Calculations on a defect pair of a substitutional strontium impurity at the hafnium site and a substitutional niobium impurity at the hafnium site in baddeleyite-type hafnia (charge 0, spin 1/2, about C1 symmetry, nucleus: Hf with 7 O at 2.03 to 2.28 Å, 3.89 Å from the atom with the most spin) with DD-PBE0 on HSE06 geometries (remark: this charge is never the stable one; the isotropic part lacks core polarization) yield an A$_{iso}$(¹⁷⁷Hf) of 6.20 MHz and a ¹⁷⁷Hf anisotropic hyperfine parameter b (A∥ = a + 2b) of 3.10 MHz.